First-principles data

- methylated amorphous SiO2 (a model of SiOCH), with 2.8 Si-CH3 and 1.4 OH per nm², reaction O-H* + Ru(EtCp)2 → O-Ru(EtCp)* + EtCpH (Ru(EtCp)2 = bis(ethylcyclopentadienyl)ruthenium) at a full inhibitor layer of 1,3-dimethylimidazol-2-ylidene (bound by IMe + H* → C5H9N2*; 0.7 per nm²), 1.45 nm² cell: r2SCAN+rVV10 (remark: one patch of a glass that a learned potential made; the slab may have a lower form) reacting H-C distance at the transition state 1.34 Å, reacting Ru-O distance at the transition state 2.21 Å, reacting O-H distance at the transition state 1.27 Å, reacting Ru-C distance at the transition state (shortest of 5) 2.17 Å, reacting Ru-C distance at the transition state (longest of 5) 2.88 Å